Relaxed structures from a DFT study of Be on Si's site at the perfect screw dislocation in Si (Fd-3m)

They can include metastable forms and reference structures, such as a clean host or a free molecule. Learned potentials proposed many of the starting structures, and made any amorphous part.

The defect in the dipole's cell (BeSi575, charge -1, net moment 1 μB), relaxed in r2SCAN:
576
Lattice="20.3435 -18.8596 1.9249 19.8426 18.8596 -1.9245 0 0 15.3992" pbc="T T T"
Si 28.897 9.812 -0.956
Si 13.284 8.965 -0.688
Si 26.663 9.069 -0.729
Si 13.28 6.61 -0.624
Si 15.503 9.774 -0.551
Si 24.412 13.008 -0.573
Si 17.767 5.876 -0.457
Si 24.45 5.926 -0.523
Si 19.975 9.04 -0.49
Si 22.198 9.844 -0.531
Si 15.5 12.132 -0.521
Si 22.188 12.203 -0.483
Si 19.986 6.682 -0.445
Si 17.719 12.935 -0.445
Si 17.798 3.522 -0.316
Si 17.695 15.291 -0.319
Si 19.907 16.106 -0.295
Si 19.843 18.458 -0.053
Si 13.572 -0.453 0.049
Si 15.737 0.364 -0.027
Si 39.049 0.387 0.002
Si 5.592 0.441 0.078
Si 28.79 0.534 0.31
Si 34.405 3.462 0.338
Si 24.645 -3.508 0.4
Si 13.504 -2.812 0.358
Si 32.118 2.681 0.405
Si 5.482 2.786 0.355
Si 26.865 -2.699 0.546
Si 11.319 -3.703 0.642
Si 7.715 3.508 0.606
Si 11.307 -6.022 0.716
Si 7.709 5.883 0.702
Si 29.142 -6.671 0.841
Si 30.029 6.659 0.811
Si 30.02 9.015 0.921
Si 9.055 -6.689 1.042
Si 9.924 9.016 0.972
Si 9.924 6.652 1.05
Si 31.357 -5.9 1.185
Si 27.78 5.996 1.181
Si 12.161 9.761 1.193
Si 25.55 9.847 1.243
Si 31.345 -3.525 1.278
Si 27.757 3.673 1.254
Si 14.411 5.845 1.348
Si 25.545 12.212 1.302
Si 6.762 -2.665 1.376
Si 12.206 2.678 1.35
Si 16.635 6.645 1.442
Si 23.33 6.705 1.411
Si 16.627 9.002 1.391
Si 23.322 9.063 1.377
Si 18.848 9.806 1.434
Si 14.376 12.919 1.389
Si 4.543 -3.488 1.498
Si 33.573 -2.789 1.518
Si 14.428 3.486 1.495
Si 21.11 5.903 1.488
Si 18.837 12.163 1.474
Si 21.055 12.968 1.465
Si 10.286 -0.55 1.602
Si 18.924 2.736 1.643
Si 25.572 2.794 1.551
Si 21.138 3.547 1.622
Si 21.025 15.323 1.601
Si 33.451 -0.437 1.785
Si 23.339 -0.383 1.926
Si 2.191 0.416 1.902
Si 12.405 0.353 1.883
Si 18.992 0.385 1.908
Si 25.503 0.434 1.853
Si 35.679 0.367 1.893
Si 16.785 -0.432 1.956
Si 6.674 -0.339 2.024
Si 19.14 -16.12 2.169
Si 21.355 -15.308 2.196
Si 21.278 -3.542 2.211
Si 16.832 -2.785 2.186
Si 35.593 2.713 2.214
Si 21.339 -12.952 2.327
Si 19.084 -6.705 2.336
Si 21.303 -5.897 2.349
Si 14.62 -3.591 2.288
Si 23.489 -2.726 2.259
Si 4.354 3.574 2.28
Si 14.63 -13.034 2.44
Si 16.858 -12.229 2.363
Si 23.559 -12.15 2.405
Si 16.865 -9.869 2.416
Si 23.561 -9.792 2.439
Si 19.087 -9.062 2.377
Si 14.629 -5.946 2.416
Si 25.788 -6.63 2.515
Si 10.154 -2.774 2.509
Si 31.125 3.476 2.532
Si 12.409 -9.096 2.614
Si 25.782 -8.985 2.578
Si 12.415 -6.748 2.627
Si 28.038 -3.497 2.589
Si 28.025 -5.864 2.705
Si 8.813 2.868 2.654
Si 31.132 5.844 2.686
Si 28.8 0.557 2.825
Si 8.709 0.561 2.929
Si 28.894 9.826 2.897
Si 7.935 -5.868 3.034
Si 11.059 5.849 3.044
Si 32.506 -6.748 3.108
Si 28.893 2.866 3.112
Si 26.665 9.07 3.149
Si 7.945 -3.499 3.152
Si 30.246 -2.77 3.228
Si 11.063 3.483 3.183
Si 13.285 6.635 3.233
Si 26.668 6.712 3.16
Si 13.278 8.997 3.168
Si 24.445 5.931 3.336
Si 15.504 9.782 3.299
Si 22.195 9.837 3.316
Si 15.495 12.14 3.327
Si 24.409 12.998 3.265
Si 34.703 -3.582 3.437
Si 17.761 5.869 3.391
Si 19.981 6.676 3.402
Si 19.972 9.033 3.358
Si 22.186 12.195 3.364
Si 17.714 12.943 3.405
Si 36.917 -2.779 3.543
Si 3.392 -2.719 3.48
Si 15.569 2.698 3.477
Si 17.787 3.512 3.53
Si 24.458 3.576 3.47
Si 17.687 15.301 3.533
Si 22.249 2.767 3.574
Si 19.9 16.11 3.559
Si 26.769 -0.344 3.727
Si 3.238 -0.378 3.816
Si 36.862 -0.424 3.767
Si 15.609 0.355 3.831
Si 22.294 0.416 3.839
Si 32.492 0.36 3.846
Si 39.071 0.387 3.824
Si 19.825 18.461 3.82
Si 13.383 -0.46 3.93
Si 20.104 -0.403 3.863
Si 5.404 0.436 3.895
Si 22.486 -16.093 4.093
Si 17.987 -15.346 4.114
Si 17.951 -3.572 4.126
Si 20.162 -2.756 4.106
Si 30.377 -0.549 4.147
Si 24.636 -3.49 4.247
Si 13.49 -2.805 4.207
Si 5.47 2.795 4.205
Si 34.502 3.485 4.229
Si 17.992 -12.991 4.264
Si 24.683 -12.932 4.332
Si 20.215 -12.184 4.26
Si 20.214 -9.826 4.304
Si 22.437 -9.021 4.348
Si 15.751 -6.732 4.329
Si 22.435 -6.661 4.299
Si 17.969 -5.927 4.255
Si 13.523 -12.253 4.421
Si 15.749 -9.089 4.359
Si 24.657 -5.853 4.396
Si 26.854 -2.67 4.368
Si 32.279 2.684 4.368
Si 26.907 -12.151 4.505
Si 13.531 -9.898 4.493
Si 26.909 -9.796 4.519
Si 11.258 -3.529 4.456
Si 7.656 3.684 4.492
Si 11.265 -5.904 4.551
Si 7.668 6.003 4.568
Si 29.146 -6.686 4.695
Si 30.018 6.649 4.687
Si 29.138 -9.044 4.767
Si 9.929 9.025 4.823
Si 30.016 9.012 4.764
Si 9.049 -6.671 4.902
Si 9.921 6.667 4.895
Si 31.398 -6.021 5.02
Si 27.803 5.884 5.044
Si 31.41 -3.702 5.093
Si 12.158 9.776 5.07
Si 25.534 9.87 5.092
Si 6.771 -2.697 5.197
Si 12.217 2.649 5.229
Si 27.809 3.509 5.153
Si 14.412 5.832 5.196
Si 16.627 9.001 5.239
Si 23.315 9.066 5.229
Si 25.531 12.225 5.156
Si 4.549 -3.504 5.336
Si 14.439 3.469 5.35
Si 21.102 5.907 5.338
Si 16.635 6.641 5.293
Si 23.32 6.708 5.264
Si 18.85 9.806 5.283
Si 18.841 12.164 5.32
Si 14.381 12.914 5.25
Si 21.062 12.972 5.312
Si 33.594 -2.809 5.373
Si 25.58 2.786 5.399
Si 21.034 15.329 5.447
Si 8.689 0.531 5.45
Si 18.912 2.736 5.491
Si 21.123 3.551 5.474
Si 6.569 -0.372 5.729
Si 33.657 -0.449 5.679
Si 18.971 0.384 5.735
Si 25.69 0.44 5.671
Si 16.781 -0.435 5.76
Si 23.466 -0.374 5.768
Si 2.19 0.415 5.799
Si 35.824 0.362 5.756
Si 12.303 0.323 5.877
Si 19.139 -16.122 6.002
Si 21.358 -15.316 6.034
Si 16.824 -2.786 6.026
Si 14.614 -3.597 6.133
Si 21.289 -3.532 6.065
Si 23.505 -2.717 6.118
Si 35.665 2.703 6.085
Si 4.35 3.573 6.133
Si 21.345 -12.959 6.173
Si 16.872 -12.216 6.217
Si 19.093 -9.054 6.23
Si 19.09 -6.697 6.19
Si 21.31 -5.889 6.201
Si 14.649 -13.017 6.312
Si 23.566 -12.157 6.253
Si 16.872 -9.858 6.27
Si 23.561 -9.8 6.287
Si 14.629 -5.952 6.258
Si 12.404 -9.094 6.439
Si 25.789 -9.017 6.421
Si 12.406 -6.736 6.428
Si 25.785 -6.654 6.359
Si 28.009 -3.502 6.41
Si 8.82 2.754 6.36
Si 31.124 3.479 6.426
Si 28.01 -5.868 6.548
Si 10.163 -2.883 6.502
Si 31.132 5.848 6.555
Si 30.363 -0.578 6.665
Si 28.893 9.811 6.747
Si 10.267 -0.578 6.779
Si 7.918 -5.863 6.894
Si 30.257 -2.885 6.936
Si 11.042 5.845 6.886
Si 32.502 -6.728 7.007
Si 7.915 -3.498 7.032
Si 11.03 3.477 7.005
Si 26.659 6.723 6.971
Si 13.284 8.965 7.011
Si 26.658 9.072 6.973
Si 28.921 2.761 7.096
Si 13.28 6.609 7.076
Si 15.504 9.773 7.149
Si 24.412 13.008 7.127
Si 17.768 5.877 7.245
Si 24.444 5.926 7.179
Si 19.975 9.04 7.211
Si 22.198 9.843 7.17
Si 15.501 12.131 7.18
Si 22.188 12.203 7.217
Si 34.706 -3.593 7.297
Si 3.41 -2.72 7.322
Si 15.588 2.706 7.339
Si 24.458 3.571 7.319
Si 19.988 6.682 7.258
Si 17.72 12.935 7.255
Si 36.916 -2.782 7.407
Si 22.246 2.767 7.415
Si 17.8 3.522 7.389
Si 17.696 15.291 7.384
Si 19.907 16.106 7.406
Si 32.401 0.325 7.557
Si 22.292 0.413 7.643
Si 19.843 18.458 7.65
Si 13.572 -0.453 7.749
Si 3.366 -0.376 7.675
Si 20.085 -0.403 7.689
Si 26.671 -0.37 7.717
Si 36.868 -0.432 7.672
Si 15.737 0.363 7.674
Si 39.057 0.386 7.7
Si 5.591 0.441 7.777
Si 22.479 -16.091 7.949
Si 18.032 -15.34 7.969
Si 17.943 -3.566 7.973
Si 20.154 -2.754 7.952
Si 28.79 0.535 7.998
Si 18.006 -12.986 8.115
Si 20.225 -12.181 8.107
Si 22.436 -6.664 8.148
Si 17.963 -5.923 8.104
Si 24.646 -3.505 8.099
Si 13.504 -2.813 8.058
Si 5.479 2.786 8.053
Si 34.525 3.467 8.071
Si 24.685 -12.931 8.191
Si 20.219 -9.825 8.152
Si 15.748 -9.085 8.211
Si 22.44 -9.021 8.196
Si 15.744 -6.727 8.181
Si 24.659 -5.863 8.243
Si 26.867 -2.695 8.244
Si 32.306 2.651 8.204
Si 13.522 -12.234 8.282
Si 13.52 -9.869 8.344
Si 11.318 -3.703 8.341
Si 7.713 3.508 8.305
Si 26.901 -12.13 8.403
Si 26.906 -9.78 8.396
Si 11.306 -6.023 8.416
Si 7.708 5.883 8.402
Si 29.143 -6.672 8.54
Si 29.142 -9.036 8.618
Si 30.025 6.661 8.558
Si 30.023 9.023 8.623
Si 9.054 -6.689 8.743
Si 9.924 6.651 8.75
Si 9.924 9.015 8.671
Si 31.359 -5.902 8.885
Si 27.772 6.003 8.883
Si 12.16 9.759 8.892
Si 25.551 9.846 8.948
Si 31.352 -3.528 8.981
Si 27.771 3.684 8.975
Si 14.411 5.845 9.049
Si 25.546 12.212 9.003
Si 6.76 -2.663 9.076
Si 12.205 2.678 9.05
Si 16.634 6.646 9.143
Si 23.335 6.705 9.118
Si 16.626 9.002 9.091
Si 23.323 9.063 9.079
Si 18.847 9.807 9.135
Si 14.377 12.914 9.092
Si 4.541 -3.487 9.199
Si 33.584 -2.803 9.222
Si 25.584 2.796 9.248
Si 14.427 3.487 9.195
Si 21.114 5.903 9.191
Si 18.836 12.163 9.175
Si 21.055 12.968 9.165
Si 10.285 -0.549 9.301
Si 18.931 2.737 9.349
Si 21.148 3.547 9.334
Si 21.024 15.323 9.303
Si 33.472 -0.462 9.506
Si 23.343 -0.38 9.625
Si 2.191 0.416 9.602
Si 12.405 0.354 9.583
Si 18.994 0.386 9.61
Si 25.508 0.436 9.553
Si 35.695 0.361 9.598
Si 16.786 -0.431 9.657
Si 6.672 -0.338 9.724
Si 19.155 -16.121 9.865
Si 21.365 -15.306 9.891
Si 21.28 -3.54 9.91
Si 16.833 -2.784 9.886
Si 35.658 2.706 9.948
Si 21.342 -12.951 10.027
Si 19.087 -6.702 10.036
Si 21.305 -5.895 10.048
Si 14.62 -3.59 9.988
Si 23.491 -2.724 9.959
Si 4.354 3.574 9.98
Si 16.876 -12.223 10.066
Si 23.561 -12.149 10.104
Si 16.872 -9.864 10.119
Si 23.563 -9.791 10.138
Si 19.093 -9.059 10.077
Si 14.631 -5.945 10.117
Si 14.654 -13.028 10.158
Si 25.79 -6.628 10.215
Si 10.153 -2.773 10.208
Si 12.414 -9.093 10.32
Si 25.783 -8.984 10.277
Si 12.416 -6.744 10.327
Si 28.043 -3.495 10.286
Si 31.2 3.461 10.274
Si 28.026 -5.863 10.404
Si 8.81 2.868 10.353
Si 31.156 5.832 10.411
Si 28.812 0.567 10.52
Si 8.708 0.562 10.628
Si 28.898 9.829 10.603
Si 7.934 -5.866 10.734
Si 11.058 5.849 10.744
Si 32.507 -6.75 10.808
Si 28.949 2.872 10.808
Si 7.944 -3.497 10.851
Si 30.251 -2.766 10.925
Si 11.06 3.483 10.882
Si 13.284 6.635 10.932
Si 26.684 6.709 10.878
Si 13.277 8.997 10.868
Si 26.671 9.068 10.852
Si 24.458 5.93 11.042
Si 15.503 9.781 11
Si 22.195 9.837 11.017
Si 15.494 12.138 11.03
Si 24.409 12.998 10.966
Si 34.705 -3.589 11.145
Si 17.761 5.869 11.091
Si 19.982 6.676 11.103
Si 19.972 9.033 11.058
Si 22.187 12.195 11.064
Si 17.714 12.942 11.107
Si 36.918 -2.782 11.248
Si 3.391 -2.718 11.181
Si 15.569 2.698 11.177
Si 17.787 3.513 11.231
Si 24.503 3.577 11.189
Si 17.687 15.299 11.237
Si 22.28 2.77 11.283
Si 19.899 16.109 11.261
Si 26.779 -0.338 11.424
Si 3.237 -0.377 11.518
Si 36.863 -0.428 11.478
Si 15.609 0.356 11.531
Si 22.303 0.418 11.541
Si 32.504 0.39 11.532
Si 39.071 0.385 11.529
Si 19.823 18.46 11.524
Si 13.383 -0.459 11.63
Si 20.111 -0.4 11.564
Si 5.403 0.437 11.596
Si 22.486 -16.093 11.795
Si 18.029 -15.347 11.822
Si 17.955 -3.569 11.826
Si 20.166 -2.753 11.806
Si 30.397 -0.544 11.833
Si 24.64 -3.487 11.945
Si 13.491 -2.803 11.906
Si 5.468 2.795 11.906
Si 34.494 3.469 11.912
Si 18 -12.99 11.971
Si 24.683 -12.932 12.032
Si 20.22 -12.182 11.962
Si 20.217 -9.824 12.005
Si 22.44 -9.019 12.048
Si 15.755 -6.728 12.029
Si 22.437 -6.659 11.998
Si 17.973 -5.924 11.955
Si 13.538 -12.248 12.133
Si 15.754 -9.085 12.06
Si 24.66 -5.85 12.095
Si 26.859 -2.666 12.064
Si 26.906 -12.151 12.205
Si 13.537 -9.893 12.198
Si 26.908 -9.796 12.218
Si 11.258 -3.526 12.155
Si 32.283 2.678 12.164
Si 7.654 3.684 12.193
Si 11.266 -5.9 12.251
Si 7.667 6.004 12.268
Si 29.145 -6.686 12.394
Si 30.06 6.651 12.422
Si 29.138 -9.044 12.466
Si 9.928 9.025 12.523
Si 30.026 9.011 12.463
Si 9.051 -6.668 12.599
Si 9.921 6.667 12.595
Si 31.398 -6.022 12.718
Si 31.409 -3.703 12.791
Si 27.843 5.883 12.755
Si 12.157 9.777 12.77
Si 25.536 9.87 12.793
Si 6.771 -2.696 12.897
Si 12.215 2.649 12.928
Si 27.934 3.51 12.9
Si 14.411 5.832 12.896
Si 16.627 9 12.939
Si 23.317 9.065 12.928
Si 25.532 12.224 12.855
Si 4.549 -3.504 13.036
Si 14.436 3.469 13.048
Si 21.104 5.907 13.037
Si 16.634 6.641 12.993
Si 23.324 6.708 12.965
Si 18.85 9.806 12.982
Si 18.841 12.164 13.02
Si 14.378 12.917 12.951
Si 21.062 12.972 13.012
Si 33.59 -2.803 13.074
Si 25.662 2.793 13.119
Si 21.035 15.329 13.147
Si 8.689 0.531 13.15
Si 18.917 2.737 13.189
Si 21.131 3.552 13.171
Si 6.569 -0.372 13.429
Si 33.64 -0.442 13.375
Si 18.973 0.385 13.434
Si 25.711 0.445 13.377
Si 16.783 -0.434 13.459
Si 23.48 -0.367 13.469
Si 2.189 0.414 13.502
Si 35.808 0.368 13.458
Si 12.302 0.323 13.576
Si 19.15 -16.125 13.718
Si 21.364 -15.317 13.743
Si 16.827 -2.784 13.726
Si 14.616 -3.594 13.832
Si 21.294 -3.528 13.765
Si 23.512 -2.713 13.817
Si 35.637 2.71 13.788
Si 4.351 3.573 13.837
Si 21.346 -12.96 13.876
Si 16.867 -12.218 13.919
Si 19.094 -9.053 13.93
Si 19.092 -6.695 13.89
Si 21.312 -5.886 13.9
Si 14.648 -13.03 14.025
Si 23.566 -12.157 13.955
Si 16.873 -9.86 13.972
Si 23.561 -9.801 13.987
Si 14.632 -5.947 13.957
Be 31.096 3.513 14.005
Si 12.408 -9.086 14.141
Si 25.788 -9.019 14.121
Si 12.409 -6.731 14.127
Si 25.783 -6.657 14.058
Si 28.004 -3.506 14.109
Si 8.82 2.754 14.059
Si 28.006 -5.871 14.246
Si 10.164 -2.883 14.202
Si 31.137 5.725 14.263
Si 30.346 -0.587 14.354
Si 10.267 -0.578 14.479
Si 7.919 -5.863 14.593
Si 30.25 -2.889 14.629
Si 11.042 5.845 14.586
Si 32.5 -6.727 14.706
Si 7.915 -3.498 14.73
Si 11.029 3.477 14.704
Si 26.667 6.719 14.67
Si 29.061 2.768 14.894
Si 34.7 -3.588 14.997
Si 3.411 -2.72 15.023
Si 15.586 2.706 15.035
Si 24.475 3.57 15.01
Si 36.911 -2.78 15.107
Si 22.256 2.767 15.109
Si 32.361 0.35 15.239
Si 22.296 0.414 15.341
Si 3.367 -0.376 15.375
Si 20.088 -0.402 15.388
Si 26.675 -0.375 15.424
Si 36.857 -0.429 15.369
Si 22.48 -16.091 15.656
Si 18.014 -15.343 15.676
Si 17.945 -3.564 15.672
Si 20.157 -2.753 15.651
Si 18 -12.989 15.817
Si 20.22 -12.183 15.808
Si 22.435 -6.666 15.848
Si 17.965 -5.921 15.804
Si 24.685 -12.931 15.892
Si 20.217 -9.828 15.853
Si 15.745 -9.082 15.909
Si 22.438 -9.023 15.896
Si 15.746 -6.726 15.879
Si 24.657 -5.866 15.943
Si 13.481 -12.235 15.973
Si 13.522 -9.875 16.041
Si 26.901 -12.13 16.103
Si 26.906 -9.78 16.096
Si 29.142 -9.035 16.318
